{"formula": "Al₄NiCo₂Rh", "sg": "R3̄m", "case": "lead-for-aluminum substitution (8-fold site), Pb doping level: 6.25%", "xc": "PBEsol+SOC", "near-Fermi-level density of states (DOS, window half-width ≈ 0.4 eV) [states/eV per atom]": 0.515, "net spin magnetic moment per cell [μB]": 5.285, "largest local magnetic moment (spin contribution) [μB]": 0.545, "largest single-atom μ_orb (magnitude) [μB]": 0.033}
{"formula": "InCuAgMg", "sg": "F4̄3m", "xc": "GGA-PBEsol", "E_f [eV per atom]": -0.11}
{"formula": "Zn₄Ag₈La", "sg": "I4/mmm", "case": "magnesium-for-silver substitution (12-fold site), Mg doping level: 12.5%", "xc": "HSE06 hybrid DFT", "near-Fermi-level density of states (DOS, window half-width ≈ 0.4 eV) [states/eV per atom]": 0.341}
{"formula": "Pt₃Nb₅O", "sg": "P6₃/mcm", "case": "neutral platinum on the niobium site (8-fold site), 36-atom simulation cell, with respect to the elemental phases", "xc": "MACE-MPA-0 (machine-learned potential)", "E_f [eV]": 0.17}
{"formula": "Rh₃V₂", "sg": "Immm", "case": "(001) slab, 6.9 Å thin film", "xc": "PET-MAD-S 1.6 (machine-learned potential)", "E_surf [J m-2]": 2.22}
{"formula": "Pb₃SSeTe", "sg": "P2₁/m", "xc": "r2SCAN+rVV10", "average electron effective mass [m0]": 0.53}
{"formula": "KTaO3", "sg": "Pm-3m", "case": "Mo substituting for Ta, 1 in 8", "xc": "r2SCAN meta-GGA", "a-axis lattice constant [Å]": 3.982, "average bond length at the dopant site (6 nearest neighbors) [Å]": 1.965, "per-atom volume change ΔV/V0 [%]": -0.605}
{"formula": "orthorhombic copper metagermanate", "case": "sodium-for-germanium substitution, 1 of 6 replaced", "xc": "LDA+U", "remark": "not the ground state; doubtful: the moment doesn't fit the electron count, so bands are partly filled on this k-mesh", "net spin magnetic moment per cell [μB]": 3.645, "largest local magnetic moment (spin contribution) [μB]": 0.702}